Simulation summary

Task: estimate the r²SCAN+rVV10 result for the reaction SiH2Cl2(g) → SiHCl2* + H* (dissociative adsorption; SiHCl2 goes to the As atom and H to the Si atom) at the two atoms of one dimer (bare Si and bare As) on clean Si(001)-2×1 (2.36 nm² cell).
Answer: TS distance between the Si and As atoms that become bonded 2.83 Å, TS distance between the H and Si atoms that become bonded 1.61 Å, TS bond length of the Si–H bond that is cleaved 1.70 Å and lower bound on ν_imag at the transition state 133 1/cm